Computed values

compound; system; functional; remark; result
methylated silica glass (SiCOH) with equal numbers of methyl groups and Si atoms (simulation cell Si22C22O33H66); reaction Si-O + HBr → Si-Br + H-O of one molecule with one Si-O bond, single representative site, Si-O length 1.63 Å, attacked Si coordination 3 O + 1 C, leaving O coordination 2 Si, Si-O-Si angle 133 deg, intact molecule beside the bond; r²SCAN+rVV10; the glass is a bond-switching model; "Si···O separation of the attacked centre and the leaving atom 1.64 Å; Si(attacked)–Br(molecule) distance 3.89 Å; internuclear distance r from the transferred H to the Br of the attacking molecule 1.45 Å; distance of the transferred hydrogen atom from the leaving oxygen atom 1.87 Å"
Si32C16O48H32 supercell representing OSG (SiCOH) with one CH2 bridge per three oxygen bridges; reaction Si-O + HF → Si-F + H-O of one molecule with one Si-O bond, at one typical 1.63 Å bond of the attacked SiO4 unit, leaving O shared by 2 Si with a bond angle of 128°, product-state values; r²SCAN+rVV10; the glass is a bond-switching model; "Si···O separation of the attacked centre and the leaving atom 2.61 Å; Si(attacked)–F(molecule) distance 1.62 Å; internuclear distance r from the transferred H to the F of the attacking molecule 1.77 Å; distance of the transferred hydrogen atom from the leaving oxygen atom 0.97 Å"
borophosphosilicate glass (Si28B6P4O75, B:P:Si = 3:2:14); reaction Si-O + H2 → Si-H + H-O of one molecule with one Si-O bond, at one 1.62 Å bond picked for a low product, with the attacked Si bonded to 4 O, and the leaving O to 1 B and 1 Si at an angle of 121° to the bond, in the product; r²SCAN+rVV10; "the glass is a bond-switching model; other bonds change too"; "Si···O separation of the attacked centre and the leaving atom 2.99 Å; distance of the molecule's attacking hydrogen atom from the attacked silicon atom 1.45 Å; distance of the transferred hydrogen from the incoming molecule's attacking hydrogen 3.32 Å; distance of the transferred hydrogen atom from the leaving oxygen atom 0.97 Å"
OSG (SiCOH) with two methyl groups per three Si atoms (modeled as Si27C18O45H54); reaction Si-O + H2 → Si-H + H-O of one molecule with one Si-O bond, final state, one site selected for a low TS, site geometry: d(Si–O) = 1.63 Å, ∠Si–O–Si = 134°, neighbors: 3 O + 1 C (attacked Si), 2 Si (leaving O); r²SCAN+rVV10; the glass is a bond-switching model; "Si···O separation of the attacked centre and the leaving atom 3.17 Å; distance of the molecule's attacking hydrogen atom from the attacked silicon atom 1.47 Å; distance of the transferred hydrogen from the incoming molecule's attacking hydrogen 2.95 Å; distance of the transferred hydrogen atom from the leaving oxygen atom 0.97 Å"
H-containing amorphous SiOCN (11 at.% H, simulated as Si40O40N18C10H14); reaction Si-O + NH3 → Si-NH2 + H-O of one molecule with one Si-O bond, at one 1.65 Å bond picked for a low transition state and for a low product, with the attacked Si bonded to 2 O and 2 N, and the leaving O to 2 Si at an angle of 134° to the bond, with the molecule beside it, before it reacts; r²SCAN+rVV10; the glass is a bond-switching model; "Si···O separation of the attacked centre and the leaving atom 1.65 Å; Si(attacked)–N(molecule) distance 3.93 Å; internuclear distance r from the transferred H to the N of the attacking molecule 1.02 Å; distance of the transferred hydrogen atom from the leaving oxygen atom 5.49 Å"
vitreous Si2N2O; reaction Si-O + HF → Si-F + H-O of one molecule with one Si-O bond, single representative site, Si-O length 1.64 Å, attacked Si coordination 1 O + 3 N, leaving O coordination 2 Si, Si-O-Si angle 114 deg, intact molecule beside the bond; r²SCAN+rVV10; a learned potential made the glass; "Si···O separation of the attacked centre and the leaving atom 1.64 Å; Si(attacked)–F(molecule) distance 3.16 Å; internuclear distance r from the transferred H to the F of the attacking molecule 0.98 Å; distance of the transferred hydrogen atom from the leaving oxygen atom 2.65 Å"
amorphous SiO2 with one OH group per six Si atoms (Si36O75H6 model); reaction Si-OH + NH3 → Si-NH2 + H2O of one molecule with one Si-OH bond, at one 1.61 Å bond picked for a low transition state, with the attacked Si bonded to 4 O, and the leaving O to 1 H and 1 Si at an angle of 125° to the bond, at the transition state; r²SCAN+rVV10; the glass is a bond-switching model; "Si···O separation of the attacked centre and the leaving atom 2.29 Å; Si(attacked)–N(molecule) distance 1.84 Å; internuclear distance r from the transferred H to the N of the attacking molecule 1.03 Å; distance of the transferred hydrogen atom from the leaving oxygen atom 1.94 Å"
vitreous SiO2; reaction Si-O + H2S → Si-SH + H-O of one molecule with one Si-O bond, at one 1.64 Å bond picked for a low product, with the attacked Si bonded to 4 O, and the leaving O to 2 Si at an angle of 128° to the bond, in the product; r²SCAN+rVV10; a learned potential made the glass; "Si···O separation of the attacked centre and the leaving atom 2.86 Å; Si(attacked)–S(molecule) distance 2.11 Å; internuclear distance r from the transferred H to the S of the attacking molecule 3.44 Å; distance of the transferred hydrogen atom from the leaving oxygen atom 0.97 Å"
amorphous phosphosilicate with a 1:8 phosphorus-to-silicon atom ratio (represented by Si32P4O74); reaction Si-O + HCl → Si-Cl + H-O of one molecule with one Si-O bond, at the saddle point, for one site chosen for a low-lying TS (bond length 1.63 Å, attacked Si neighbors: 4 O, leaving O neighbors: 2 Si, Si–O–Si angle: 137°); r²SCAN+rVV10; "the glass is a bond-switching model; the highest of 2 saddles"; "Si···O separation of the attacked centre and the leaving atom 2.26 Å; Si(attacked)–Cl(molecule) distance 2.14 Å; internuclear distance r from the transferred H to the Cl of the attacking molecule 2.44 Å; distance of the transferred hydrogen atom from the leaving oxygen atom 0.98 Å"
fluorosilicate glass (SiOF) with 7 atomic percent fluorine (model composition Si36F8O68); reaction Si-O + H2 → Si-H + H-O of one molecule with one Si-O bond, at one 1.62 Å bond picked for a low transition state, with the attacked Si bonded to 1 F and 3 O, and the leaving O to 2 Si at an angle of 122° to the bond, in the product; r²SCAN+rVV10; the glass is a bond-switching model; "Si···O separation of the attacked centre and the leaving atom 2.61 Å; distance of the molecule's attacking hydrogen atom from the attacked silicon atom 1.46 Å; distance of the transferred hydrogen from the incoming molecule's attacking hydrogen 2.75 Å; distance of the transferred hydrogen atom from the leaving oxygen atom 0.97 Å"
low-k organosilicate glass (SiCOH) with a 1:3 CH3:Si ratio (Si30C10O55H30 supercell); reaction Si-O + HCl → Si-Cl + H-O of one molecule with one Si-O bond, pre-reaction complex at one 1.62 Å bond chosen for a low-energy transition state, attacked Si bonded to 4 O, leaving O bonded to 2 Si, Si–O–Si angle 122°; r²SCAN+rVV10; the glass is a bond-switching model; "Si···O separation of the attacked centre and the leaving atom 1.63 Å; Si(attacked)–Cl(molecule) distance 4.35 Å; internuclear distance r from the transferred H to the Cl of the attacking molecule 1.29 Å; distance of the transferred hydrogen atom from the leaving oxygen atom 1.96 Å"
vitreous HfSiO4; reaction Si-O + H2 → Si-H + H-O of one molecule with one Si-O bond, at one 1.59 Å bond picked for a low transition state, with the attacked Si bonded to 4 O, and the leaving O to 1 Si and 1 Hf at an angle of 103° to the bond, with the molecule beside it, before it reacts; r²SCAN+rVV10; a learned potential made the glass; "Si···O separation of the attacked centre and the leaving atom 1.59 Å; distance of the molecule's attacking hydrogen atom from the attacked silicon atom 3.82 Å; distance of the transferred hydrogen from the incoming molecule's attacking hydrogen 0.74 Å; distance of the transferred hydrogen atom from the leaving oxygen atom 2.40 Å"
H-free amorphous silicon oxycarbide with 9 at.% C (Si42C10O64 model); reaction Si-O + HF → Si-F + H-O of one molecule with one Si-O bond, pre-reaction complex at one 1.67 Å bond chosen for a low-energy transition state, attacked Si bonded to 4 O, leaving O bonded to 2 Si, Si–O–Si angle 133°; r²SCAN+rVV10; the glass is a bond-switching model; "Si···O separation of the attacked centre and the leaving atom 1.66 Å; Si(attacked)–F(molecule) distance 4.69 Å; internuclear distance r from the transferred H to the F of the attacking molecule 0.95 Å; distance of the transferred hydrogen atom from the leaving oxygen atom 4.28 Å"
vitreous Al2SiO5; reaction Si-O + NH3 → Si-NH2 + H-O of one molecule with one Si-O bond, at one 1.66 Å bond picked as typical, with the attacked Si bonded to 4 O, and the leaving O to 1 Si and 2 Al at angles of 106° and 116° to the bond, in the product; r²SCAN+rVV10; "a learned potential made the glass; other bonds change too; the attacked bond doesn't fully break"; "Si···O separation of the attacked centre and the leaving atom 1.74 Å; Si(attacked)–N(molecule) distance 1.86 Å; internuclear distance r from the transferred H to the N of the attacking molecule 2.37 Å; distance of the transferred hydrogen atom from the leaving oxygen atom 0.99 Å"
glassy SiO_x at x = 1.5 (Si44O66 structural model); reaction Si-O + H2O → Si-OH + H-O of one molecule with one Si-O bond, at one 1.65 Å bond picked for a low transition state, with the attacked Si bonded to 3 O and 1 Si, and the leaving O to 2 Si at an angle of 121° to the bond, with the molecule beside it, before it reacts; r²SCAN+rVV10; the glass is a bond-switching model; "Si···O separation of the attacked centre and the leaving atom 1.66 Å; Si(attacked)–O(molecule) distance 2.53 Å; internuclear distance r from the transferred H to the O of the attacking molecule 0.97 Å; distance of the transferred hydrogen atom from the leaving oxygen atom 2.36 Å"
glassy SiO_x at x = 1.75 (Si40O70 structural model); reaction Si-O + H2O → Si-OH + H-O of one molecule with one Si-O bond, product state for one 1.63 Å Si–O bond chosen for a low-energy transition state, attacked Si bonded to 4 O, leaving O bonded to 2 Si with a bond angle of 137°; r²SCAN+rVV10; the glass is a bond-switching model; "Si···O separation of the attacked centre and the leaving atom 2.68 Å; Si(attacked)–O(molecule) distance 1.61 Å; internuclear distance r from the transferred H to the O of the attacking molecule 3.24 Å; distance of the transferred hydrogen atom from the leaving oxygen atom 0.97 Å"